Calculated properties

(010) orthorhombic intermetallic Co₃NiCu surface [Imm2], t_film = 5.3 Å by PET-OMat-S (machine-learned potential) -> E_surf 2.34 J/m2